Computed values

With ωB97M-V//ωB97X-D3(BJ), we obtain for gaseous TiCp(OMe) (name: (cyclopentadienyl)(methoxo)titanium) a Ti 3d share of the orbital emptied by vertical ionization of 62 %, a Ti 4s share of the orbital emptied by vertical ionization of 31 % and a root-mean-square radius of the orbital emptied by vertical ionization of 1.5 Å.
With ωB97M(2) with measured sublimation enthalpies, we obtain for the reaction MoCp(CO)2(NO)(g) → Mo(s) + 3/2 C2H2(g) + HCN(g) + 3 CO(g) + 1/2 H2(g) (remark: the same calculation in ωB97M-V missed its lab check) a reaction enthalpy at 298 K of 4.21 eV.